DFT results

Q: What does vdW-DF2 give for rock-salt RbF (space group Fm-3m)?
A: The unit-cell edge length a is 5.732 Å.
As measured, it has a = 5.63 Å (NaCl structure, x-ray diffraction).